Formula  Space group  Case  Functional  Remark  Result
SnZnK$_2$ (3 1 0) surface  Cmcm  -  r2SCAN  perhaps lowered by a distortion  surface energy per unit area 0.37 J m⁻²
TiTa4AlGe2  I4/mcm  -  r2SCAN  -  magnetic moment per atom 0.00 Bohr magnetons per atom
NiSrC$_2$  P4$_1$  temperature: 600, bands: hse06, carriers: electrons, doping: 19  perturbation theory (r²SCAN)  -  AMSET input high-frequency relative permittivity 10.6
InRu$_3$Sc$_2$ (01$\bar{1}$2) surface  P$\bar{3}$m1  -  r2SCAN  -  surface energy per unit area 1.65 J m⁻²
CsBaVO4  #19  (120)-oriented surface  r2SCAN  -  surface energy per unit area 0.45 J m⁻²
Ti$_4$ScN$_5$  I4/mmm  -  r2SCAN  -  magnetic moment per atom 0.00 Bohr magnetons per atom
alpha-antimony(III) telluride  -  -  strained cells' stresses (r²SCAN+D4)  -  longitudinal modulus used as AMSET input 53 GPa
Au$_4$Ag$_3$Pd$_5$  P$\bar{4}$m2  -  r2SCAN  -  formation energy -0.12 eV/atom